ordered Ge0.5Si0.5O2 (space group Cmmm) (temperature: 300, grain: 20) was studied in r²SCAN, where its lattice thermal conductivity κ_L in the c direction at 300 K from the phonon BTE with the r2SCAN functional equals 70.01 W/(m·K). Within r²SCAN, Fe2Sn3Sb (space group Fmm2) is found to have a ρ of 8.24 g/cm^3, an energy above the convex hull of competing phases of 161 meV/atom, a cohesive energy E_c of 3.45 eV atom⁻¹ and a total density of states (TDOS) at E_F of 0.39 per eV per atom. Sc3BiSb2 (space group Immm) was studied in r²SCAN, where its net spin moment equals 0.00 μB per atom. As14 P2 Si9 Te4 Zn10 (space group C2) was studied in r2SCANh, where its net spin moment equals 0.00 μB per atom. Within HSE06, Al2 Ba2 Nb1 O12 Sr2 Ta1 (space group Pmmm) is found to have an E_f of -3.10 eV atom⁻¹. Ge1 Sb3 Se6 (space group R3) was studied in vdW-DF3-opt2, where its E_f equals -0.13 eV atom⁻¹. a 2H-copper aluminum oxide(10-10) slab (space group P63/mmc) was studied in r²SCAN, where its surface energy per unit area equals 1.15 J/m^2. Dy1 O1 Si3 (space group P21/m) was studied in r2SCAN+rVV10, where its aa component of the lattice thermal conductivity tensor at 300 K (BTE with r2SCAN force constants) equals 10.76 W/(m·K), its lattice thermal cond. κ_latt ∥ b (T = 300 K, r2SCAN, Boltzmann eq.) equals 18.92 W/(m·K), its lattice thermal conductivity κ_L in the c direction at 300 K from the phonon BTE with the r2SCAN functional equals 2.46 W/(m·K), its phonon mean free path at 50% cumulative lattice thermal conductivity at 300 K (BTE, r2SCAN) equals 41.9 nm, its isotropic average of the lattice thermal conductivity tensor at 300 K without isotopic disorder (phonon Boltzmann equation, r2SCAN meta-GGA) equals 10.82 W/(m·K) and its 4ph scattering rate Γ_4ph normalised by the total rate for heat-carrying modes at 300 K (BTE with r2SCAN force constants) equals 5.6 %. the indium oxide In3O (space group P-3m1) was studied in r²SCAN, where its ρ equals 7.09 g/cm^3, its cohesive energy E_c equals 3.24 eV atom⁻¹ and its total density of states (TDOS) at E_F equals 0.33 per eV per atom. A (001) slab of sodium barium oxide Na2BaO (space group P4/nmm) was studied in r²SCAN, where its surface energy per unit area equals 0.15 J/m^2. S1 Se1 Ti1 (space group P63mc) (treated as non-magnetic) was studied in r2SCAN+rVV10, where its calculated smallest direct gap equals 0.21 eV. Within r²SCAN, Li1 Mg1 N4 W1 Y1 (space group Pna21) is found to have a ρ of 5.41 g/cm^3 and a cohesive energy E_c of 5.50 eV atom⁻¹. Cu2 Ga2 S1 Se3 (space group C2) was studied in Boltzmann equation in r2SCAN, where its Wigner coherence term as a fraction of the total lattice thermal conductivity at 300 K (r2SCAN, Boltzmann transport) equals 1.42 %, its r2SCAN Boltzmann-transport lattice thermal conductivity anisotropy (highest/lowest direction) at 300 K equals 1.11, its smallest principal value of the lattice thermal conductivity tensor at 300 K from the Boltzmann transport equation with r²SCAN equals 6.71 W/(m·K), its mean fractional phonon linewidth at T = 300 K from r²SCAN Boltzmann transport calculations equals 2.14 % and its average lattice thermal conductivity at 300 K from the Boltzmann transport equation with r2SCAN equals 7.00 W/(m·K). C6 Ca2 Na1 S2 (space group R3m) was studied in r²SCAN, where its net spin moment equals 0.00 μB per atom. Within r²SCAN, Li1 N3 Si2 (space group Cmc21) is found to have a bulk modulus of 169 GPa. Ba2C12HF (space group P-6m2) was studied in r²SCAN, where its line resistivity at 8 nm linewidth and 300 K (square cross-section, r2SCAN with any spin-orbit coupling correction) equals 13.8 μΩ cm, its Drude momentum relaxation time of electrons at 300 K in r2SCAN, with any spin-orbit coupling correction included equals 24.9 fs, its r2SCAN Ziman electron-phonon resistivity at 77 K, SOC-corrected where applicable equals 1.42 μΩ cm, its ω_p (r2SCAN + SOC correction, if any) equals 4.45 eV, its temperature coefficient of the phonon-limited resistivity at 300 K (r2SCAN, with any spin-orbit correction) equals 0.569 % per K and its electrical resistivity anisotropy ratio (max/min) equals 155.37. the Cs-In-Bi compound Cs2InBi (space group I41cd) was studied in r2SCAN+rVV10, where its ρ equals 5.28 g/cm^3, its energy above the convex hull of competing phases equals 81 meV/atom and its cohesive energy E_c equals 2.12 eV atom⁻¹. the cobalt aluminum rhodium sulfide Co2AlRh3S8 (space group R-3m) was studied in r2SCAN+rVV10, where its bulk modulus equals 109 GPa. Cs6K4Pd3Pt2C10 (space group Cm) was studied in r²SCAN, where its bulk modulus equals 34 GPa. Within r2SCAN+rVV10, I4 Mg1 Mo3 Te4 (space group R3m) is found to have a net spin moment of 0.00 μB per atom. Within Boltzmann equation in the hybrid HSE06, the yttrium copper oxide Y3CuO6 (space group P-1) (temperature: 600) is found to have a HSE06-BTE ⟨κ_l⟩ at 600 K of 3.46 W/(m·K), a lowest directional lattice thermal conductivity at 600 K from the Boltzmann transport equation with HSE06 of 3.02 W/(m·K), a κ_L,max/κ_L,min at 600 K (HSE06, BTE) of 1.29, a HSE06 mean relative line width of the phonon modes at 600 K from the Peierls-Boltzmann equation of 6.77 % and a κ_C/(κ_P + κ_C) at 600 K (phonon BTE, HSE06) of 18.61 %. the niobium nitride Nb3N4 (space group I-43m) was studied in r²SCAN, where its ρ equals 6.79 g/cm^3, its energy above the convex hull of competing phases equals 172 meV/atom, its cohesive energy E_c equals 6.54 eV atom⁻¹ and its total density of states (TDOS) at E_F equals 0.47 per eV per atom. Within G0W0@HSE06 with spin-orbit coupling, the thallium titanium oxide Tl6Ti2O7 (space group C2/m) (start: HSE06) is found to have a calculated band gap of 2.49 eV. Within r²SCAN, Al2 O5 S2 Th2 (space group I4/mmm) is found to have a calculated band gap of 2.01 eV.